Computed values

## wurtzite GaN, Os incorporated on the Ga sublattice, charge +2, spin 1/2, about Cs symmetry, nucleus: Ga with 4 N at 1.93 to 2.03 Å, 3.27 Å from the atom with the most spin, mean of 2 alike
hybrid DFT (HSE06) results
remark: the isotropic part lacks core polarization
isotropic hyperfine parameter a(⁶⁹Ga): 18.1 MHz
b(⁶⁹Ga) (axial hf term, A∥ = a + 2b): 4.72 MHz

## hydroxylated m-HfO2(-111) with terminal and bridging OH coverages of 2.3 and 2.3 nm⁻², C atom (in C5CrO5; bonded to O and Cr; C-O 1.15 Å, C-Cr 1.84 Å) of the adsorbed product of the step Cr(CO)6 → Cr(CO)5* + CO, coverage = 0.76/nm2
r²SCAN ΔSCF on r²SCAN+rVV10 geometries results
remark: not checked against measurements; the product may have lower forms
initial-state effect on the carbon 1s binding-energy shift with respect to C bound to O and Cr in gas-phase Cr(CO)6: -0.73 eV

## amorphous SiO2 with a free OH density of 1.4 nm⁻², etch step (*O)3Si(OH) + H2O(g) + H2O(g) → (*O)2Si(OH)2 + *OH + H2O(g) (H2O breaking the Si-O back bond, with a second H2O as the proton's relay), reaction site: Si, initial bonds to O: 1.62, 1.64, 1.64 and 1.66 Å, bond broken: 1.66 Å, cell area: 1.45 nm²
HSE06-D3(BJ)//r²SCAN+rVV10 results
remark: not checked against measurements; one patch of a glass that a learned potential made; one site of one small amorphous model; the surface is metastable, as it has a lower form
combined adsorption energy E_ads of both molecules in the pre-reaction complex (negative if favourable): -1.86 eV
reaction energy from separated reactants to separated products: -1.92 eV
reaction energy from separated reactants to adsorbed products: -2.33 eV
energy required to desorb the volatile reaction product: 0.41 eV

## third oxidation transition state of the In-As bond in the InAs model cluster In(OH)2(H2O)-AsH2 with aqueous H2O2, no further explicit waters, etchant at 1 mol/L, multistep oxidation; at this point: In-O forms
ωB97M-V/SMD//B3LYP-D4 results
WBI(In–As_leaving): 0.54
net atomic charge of the indium centre from intrinsic atomic orbitals: 1.45 e
IAO partial charge of the leaving arsenic atom: 0.77 e
Wiberg bond index of the forming In–O bond: 0.09

## a 4-atom Ti cluster on monolayer MoTe2, unreacted with the surface
DFT-PBEsol results
remark: the same calculation in r2SCAN+rVV10 missed its lab check; rests on an intact structure that is metastable against reacting with the surface
energy difference between heaped or upright and flat-lying structures (former minus latter): -0.09 eV

## dissociative ionization of isolated Mg(OH)(2,4-pentanedionate) by electron impact, forming Mg(OH) plus a rearranged 2,4-pentanedionate cation and 2 electrons, acac: acetylacetonato
ωB97M-V//ωB97X-D3(BJ) results
remark: not checked against measurements
minimum energy thermochemically required for the reaction at 0 K: 13.49 eV

## reaction Mo((CH3)3CN)2(N(CH3)2)2* → Mo((CH3)3CN)2(CH3NCH2)(N(CH3)2)* + H* on Si-terminated tetragonal MoSi2(112) precovered with 19.4 Mo per nm², periodic surface cell of 1.65 square nanometres
optB88-vdW//rev-vdW-DF2 results
remark: the same calculation in rev-vdW-DF2 missed its lab check on clean surfaces' barriers; an adsorbed state may be short-lived; only an estimate, as no saddle converged
energy barrier for the surface reaction from the adsorbed initial state: 0.36 eV

## gas-phase reaction CH2CCHNCH2 → CH2NCHCCH + H
rev-vdW-DF2//PBE0-D3(BJ) results
remark: not checked against measurements
reaction enthalpy at 298 K: 352.9 kJ mol⁻¹

## gaseous GaMe(iPr), name: isopropyl(methyl)gallium
binary-encounter-Bethe (BEB) theory on G0W0 levels//ωB97X-D3(BJ) results
remark: this method missed its lab check
total electron-impact ionization cross section at the peak: 16.0 Å²

## clean (110) surface of GaAs, recoil ejection of As from the surface, outermost As held by 3 As-Ga bonds to the surface, knocked at 50° to the outward normal with a random open azimuth, 10.06 eV recoil, single trajectory, 1.35 nm² slab cell, 0 K
r²SCAN molecular dynamics results
pull-back force on As at 15.84 fs: -0.12 eV/Å
pull-back force on As at 32.37 fs: 0.98 eV/Å
pull-back force on As at 48.48 fs: 1.19 eV/Å
pull-back force on As at 65.7 fs: 1.41 eV/Å
pull-back force on As at 86.68 fs: 1.24 eV/Å
pull-back force on As at 112.17 fs: 0.96 eV/Å

## thermal ALD of Ru on Ru(10-15) from Ru(cymene)(chd), then HCOOH, doses: 10 Pa for 2 s then 100 Pa for 10 s, with 5 s purges, chd: 1,3-cyclohexadiene, cymene: p-cymene
a mean-field microkinetic model on optB88-vdW//rev-vdW-DF2 (worse than guessing on published processes) results
remark: this model missed its lab check; every site acts as a step edge in the model; the precursor already loosens a ligand as it lands; the model has no sink for the precursor's carbon, so any that stays limits growth; no growth of Ru, with solid C favoured; that may be false, as this functional puts deposition too far uphill; a gap in growth may be false, as a full layer can jam in the model
net GPC (Ru, 400 °C): 0.00 atoms/nm²

## HfZrO4 (space group Pc), La on Zr's site next to Ta on Hf's site, polar orthorhombic phase, Hf and Zr in alternate (001) planes, charge +1, spin 1/2, about C1 symmetry, nucleus: Zr with 7 O at 2.02 to 2.27 Å, 2.12 Å from the atom with the most spin
DD-PBE0 on HSE06 geometries results
remark: a lower, rearranged state exists; the isotropic part lacks core polarization
anisotropic component (A∥ − A_iso)/2 of the ⁹¹Zr hyperfine tensor: -0.86 MHz

## a single Al adatom at an A step (with a square microfacet) of Ti(0001)
transition-state theory on r²SCAN+rVV10 with PBEsol's prefactor results
remark: this method missed its lab check on barriers; the prefactor is assumed, and may be tenfold off
single-path rate of adatom descent at the step via atomic exchange at 25 °C: 1.9e+09 s⁻¹
single-path rate of adatom descent at the step via atomic exchange at 100 °C: 9.1e+09 s⁻¹
single-path rate of adatom descent at the step via atomic exchange at 250 °C: 5.3e+10 s⁻¹
single-path rate of adatom descent at the step via atomic exchange at 400 °C: 1.4e+11 s⁻¹

## a free-standing (010) film of 6 cation layers cut from polar orthorhombic (Pca21) Hf0.5Zr0.5O2, polar axis c, Hf and Zr in alternate planes, 2×1 cell, bare, doped with 1 La for Hf and 1 interstitial H per 53 Å² cell, dopants in the second cation layer
one-shot HSE06 on r²SCAN+rVV10 orbitals and geometries results
remark: not checked against measurements
dopant solution energy (H2O and hexagonal La2O3 consumed, monoclinic HfO2 formed): -0.873 eV per La

## single interstitial Ta atom in a-NbN, initially placed in the largest voids and relaxed, averaged over sites
DFT (r2SCAN) results
remark: this method missed its lab check; a learned potential made the glass; other atoms move most in some hops; the glass settled further at some sites; some hops don't start from their lowest state; single hops understate the barrier to diffusion
E_m of the easiest single hop: 2.00 eV
solution energy at the transition state of the lowest-barrier hop (bulk Ta reference): 2.07 eV

## borophosphosilicate glass with a 3:2:14 molar ratio of boron to phosphorus to silicon (model composition Si28B6P4O75), reaction P=O + H2 → P(H)-OH of one molecule with one P=O bond, at one 1.46 Å bond picked for a low transition state, with the attacked P bonded to O at 1.46, O at 1.55, O at 1.57 and O at 1.57 Å, and the double bond's O to 1 P, at the transition state
r²SCAN+rVV10 results
remark: the glass is a bond-switching model; the highest of 2 saddles; a higher saddle may lie on the way
distance between the attacked P and the O of the double bond: 1.59 angstrom
separation between the P under attack and the incoming molecule's attacking H: 1.60 angstrom
H(attacking)–H(transferred) distance: 1.96 angstrom
interatomic distance of the transferred H from the double-bond O: 0.98 angstrom

## elementary step Si3H8* → SiH3SiHSiH3* + H* on CoSi(100) (Co/Si termination, Cl precoverage 8.5 nm⁻²), periodic surface cell of 1.17 square nanometres
rev-vdW-DF2 results
remark: the surface itself rearranges; the layer rearranges into a higher form than its reference, and a lower one may exist; the barrier may be too low, as DFT didn't follow the whole path
d_TS(Si-H), breaking bond: 2.30 angstrom
transition-state imaginary-mode wavenumber with immobile slab atoms, sign dropped: 412 cm-1
q_ads(TS), net Bader charge: 0.03 e
zero-point energy correction to the forward activation energy: -0.03 eV

## amorphous In-Ga-Zn-O (In:Ga:Zn = 5:1:6), O atom (bonded to 2 In and 2 Zn; 3.59 Å from the defect) (the higher in coupling of 2 such) at interstitial H (charge -1; as a hydroxyl; nearest metals Zn at 2.3 Å, Zn at 2.4 Å, Zn at 2.5 Å, In at 2.5 Å and Zn at 2.8 Å)
DFT (r2SCAN) results
remark: such values missed their lab check; a learned potential made the glass; it may ionize in a larger cell; metals trap two of the electrons, and in HSE06 such forms are almost never as stable as charge +1
¹⁷O quadrupolar coupling constant C_Q: 2.65 MHz
EFG asymmetry parameter η: 0.52

## amorphous SiO2 on an amorphous InGaZnO4 substrate, O atom (bonded to 1 H at 0.99 Å, 2 Zn at 2.00 to 2.09 Å and 1 In at 2.21 Å; bonded to the added H; 3.4 Å into the amorphous InGaZnO4 from the interface) at interstitial H (charge +1; 2.5 Å into the amorphous InGaZnO4 from the interface) in a stack
r²SCAN ΔSCF on HSE06 geometries results
remark: atoms' shifts narrowly missed their lab check; one small model of the interface
XPS binding-energy shift of O 1s from the same atom's defect-free value: 1.60 eV

## lone gallium adatom on suspended monolayer 1H-WSe2 with one oxygen dopant replacing an Se atom of the upper face
r²SCAN+rVV10 results
remark: not checked against measurements
top-to-bottom penetration barrier (E_b) from the as-landed adsorbed state: 3.85 eV
bottom-to-top penetration barrier (E_b) from the as-landed adsorbed state: 3.33 eV

## O vacancy close to the GaN(0001)/Al2SiO5 interface, amorphous Al2SiO5 on GaN(0001) (Ga face), interface no. 1, 2.6 Å from the interface into the Al2SiO5, site with 2 Si nearest neighbours
hybrid DFT (HSE06) results
remark: one site in one model; a nearby site is lower; a lower state of another sort isn't counted; includes a wider rearrangement of the stack; not converged with the cell's size; a lower structure may be missing; this method missed its lab check; includes rebonding
mass-weighted displacement ΔQ between charge states +2 and 0: 18.0 amu^½ Å

## clean (100) surface of germanium with p(2×2) ordering of buckled dimers, C atom (bonded to 3 H and C; one of 2 alike) of intact adsorbed acetone, coverage = 0.78/nm2
HSE06 ΔSCF on r²SCAN+rVV10 geometries results
C 1s binding energy (referenced to the vacuum level of the adsorbate-free surface, calibrated to one measured line): 289.07 eV

## β-Si3N4(0001) with 6.0 NH2/nm² and 6.0 NH/nm², band of the symmetric N-H stretch of NH2 bonded to Hf (3 modes per cell) at the reacting site after the step N-HfCl(NH2)2* + NH3 → N-Hf(NH2)3* + HCl (earlier: HfCl4 binds at N-H and loses Cl as HCl, then NH3 replaces the grafted group's Cl with NH2, releasing HCl (twice)), slab model with a cell area of 1.5 nm²
r²SCAN+rVV10 results
remark: such values missed their lab check in r2SCAN+rVV10; the product may have lower forms
ω_harm (lowest mode of the band): 3467 cm-1
highest harmonic normal-mode frequency within the band: 3484 cm-1

## Hf(CH3)* + CH3* formation from Hf(CH3)2* on the (210) plane of HfSi with a terminating Si layer (unit cell edges b < c < a)
r²SCAN+rVV10//rev-vdW-DF2 results
remark: the same calculation in rev-vdW-DF2 missed its lab check
energy barrier for the surface reaction from the adsorbed initial state: 1.59 eV

## hydroxylated monoclinic ZrO2(001), with 7.5 bridging OH per nm², gain peak (mostly the symmetric C-H stretch of CH3 bonded to Si) in the infrared difference spectrum (after less before, reacting groups only, field normal to the surface, 20 cm-1 line width) of the step O-H* + SiMe3(NMe2) → O-SiMe3* + HNMe2, 1.1 nm² cell
r²SCAN+rVV10 results
remark: such values missed their lab check in r2SCAN+rVV10; the product may have lower forms
wave number (harmonic): 3006 cm-1

## amorphous In-Ga-Zn-O (In:Ga:Zn = 3:2:1), Ga atom (bonded to 5 O; to 4 O without the defect; 2.61 Å from the defect) at interstitial H (charge +1; as a hydroxyl; nearest metals Ga at 2.5 Å, In at 2.6 Å, Ga at 2.6 Å, In at 2.7 Å and In at 2.8 Å)
DFT (r2SCAN) results
remark: such values missed their lab check; a learned potential made the glass; the sign means little, as η is near 1
⁷¹Ga C_Q: 7.0 MHz
EFG asymmetry parameter η: 1

## clean C54 TiSi2(001) surface, surface Si atom (bonded to 2 Si and 4 Ti, and to Si of the adsorbate; 0.1 Å below the adsorbate-free surface's top heavy atom; one of 2 alike) beside reacted SiI4 (split into Si (on Si and Ti) and 4 × I (on Ti)), coverage = 0.64/nm2
r²SCAN on r²SCAN+rVV10 geometries results
remark: the thin slab distorts; the surface is metastable, as it has a lower form; other products may be lower
initial-state Bader charge of Si (no core hole): -0.62 e
final-state Bader charge of Si, including the core-hole charge: -1.27 e

## Al2O3 film on (0001)-oriented 4H-SiC, Al atom (bonded to 5 O at 1.84 to 1.98 Å; 3.0 Å from the defect's centre; 1.7 Å into the amorphous Al2O3 from the interface at the Si face (0001) of 4H-SiC) at interstitial H (charge +1; 1.2 Å into the amorphous Al2O3 from the interface at the Si face (0001) of 4H-SiC) in a stack
r²SCAN ΔSCF on HSE06 geometries results
remark: atoms' shifts narrowly missed their lab check; one small model of the interface; the frozen core made Al's shifts 12% off in test molecules
core-level shift (CLS) of Al 2p from its mean binding energy inside the pristine (defect-free) amorphous Al2O3: 0.34 eV

## a free-standing (010) film of 6 cation layers cut from polar orthorhombic (Pca21) HfO2, polar axis c, 2×1 cell, bare, doped with 2 Al for Hf and 1 O vacancy per 53 Å² cell, dopants in the second cation layer at the face with the higher vacuum level before doping
r²SCAN+rVV10 results
remark: not checked against measurements
average bond-vector distortion on doping, cation layer 1 counted from the higher-vacuum-level face of the undoped film: 0.35 angstrom
average bond-vector distortion on doping, cation layer 2 counted from the higher-vacuum-level face of the undoped film: 0.45 angstrom
average bond-vector distortion on doping, cation layer 3 counted from the higher-vacuum-level face of the undoped film: 0.12 angstrom
average bond-vector distortion on doping, cation layer 4 counted from the higher-vacuum-level face of the undoped film: 0.03 angstrom
average bond-vector distortion on doping, cation layer 5 counted from the higher-vacuum-level face of the undoped film: 0.01 angstrom
average bond-vector distortion on doping, cation layer 6 counted from the higher-vacuum-level face of the undoped film: 0.00 angstrom

## diamond (C), substitutional W impurity, charge 0, spin 1, about Td symmetry, nucleus: W with 12 C at 1.86 to 2.59 Å, part of the defect and with the most spin
hybrid DFT (HSE06) results
remark: transition-metal guests' couplings missed their lab check; much of the isotropic part may be the PAW potential's error; the PAW potential made test molecules' isotropic parts too large; the orbital term is left out, and may be large; the isotropic part lacks core polarization; in a test radical the isotropic part was over 25% off the all-electron value
A_iso(¹⁸³W): -80.5 MHz

## Si–Co–Si-terminated CoSi2(111) dosed from the pristine state to 0.9 adsorbed Br per nm², removal of one surface atom as Co(g), in-plane supercell area: 1.10 nm2
RPBE//r²SCAN+rVV10 results
remark: not checked against measurements; an upper bound
lowest removal energy found among the sites, with any ligands supplied by the surface: 5.46 eV

## Al(EtCp)(CH3)2 adsorbed on Al/Ru-terminated RuAl(110)
rev-vdW-DF2 results
remark: this method missed its lab check on binding energies; an adsorbate's ring lies on the surface, and has nearly left its metal
ΔG_ads (harmonic approximation, 200 °C, 10 Pa): -1.54 eV
ΔG_ads (harmonic approximation, 300 °C, 10 Pa): -1.19 eV
ΔG_ads (harmonic approximation, 400 °C, 10 Pa): -0.84 eV